DFT results

Calculations on Hg₂SnS₂Te (space group #139) with PET-MAD-S 1.6 (machine-learned potential) (remark: without LO-TO splitting) yield an ω_max(Γ) of 265 cm^-1.
With MACE-MPA-0 (machine-learned potential), we obtain for ordered Cd₀.₈Zn₀.₂O (space group #79) (remark: without LO-TO splitting) an ω_max(Γ) of 407 cm^-1.
Calculations on Pb₄CdSeTe₄ (space group #139) with GFN1-xTB (tight binding) (remark: without LO-TO splitting) yield an ω_max(Γ) of 166 cm^-1.
With MACE-MPA-0 (machine-learned potential), we obtain for ordered ZrW₀.₅Mo₀.₅ (space group #99) (remark: without LO-TO splitting) an ω_max(Γ) of 199 cm^-1.
Calculations on PdFe (space group #221) with LDA (remark: not the ground state; without LO-TO splitting) yield an ω_max(Γ) of 192 cm^-1.
Calculations on PbSbNO₂ (space group #123) with CHGNet 0.3.0 (machine-learned potential) (remark: without LO-TO splitting) yield an ω_max(Γ) of 555 cm^-1.
With SevenNet-l3i5 (machine-learned potential), we obtain for BaLaTi₂C₅ (space group #123) (remark: without LO-TO splitting) an ω_max(Γ) of 641 cm^-1.
With SevenNet-0 (machine-learned potential), we obtain for Cd₄Ag₅ (space group #139) (remark: without LO-TO splitting) an ω_max(Γ) of 122 cm^-1.
Calculations on Zr₄FeNiAs₂ (space group #6) with MACE-MPA-0 (machine-learned potential) (remark: without LO-TO splitting) yield an ω_max(Γ) of 216 cm^-1.
With SevenNet-l3i5 (machine-learned potential), we obtain for Cu9Se8 (space group Fm-3m) (remark: without LO-TO splitting) an ω_max(Γ) of 215 cm^-1.
With PET-OMat-S (machine-learned potential), we obtain for Co₂Sn₃Pb (space group #42) (remark: without LO-TO splitting) an ω_max(Γ) of 198 cm^-1.
With MACE-MPA-0 (machine-learned potential), we obtain for HgPb₂SnTe₄ (space group #10) (remark: without LO-TO splitting) an ω_max(Γ) of 101 cm^-1.
With SevenNet-0 (machine-learned potential), we obtain for ScNiCuAl (space group P-3m1) (remark: without LO-TO splitting) an ω_max(Γ) of 295 cm^-1.
Calculations on IrNi2Sn (space group P4/mmm) with PET-OMat-S (machine-learned potential) (remark: without LO-TO splitting) yield an ω_max(Γ) of 229 cm^-1.
With r²SCAN, we obtain for ScZrBi (space group P4/nmm) (remark: without LO-TO splitting) an ω_max(Γ) of 234 cm^-1.
Calculations on MnFePtNi (space group #99) with PET-OMat-S (machine-learned potential) (remark: not the ground state; without LO-TO splitting) yield an ω_max(Γ) of 255 cm^-1.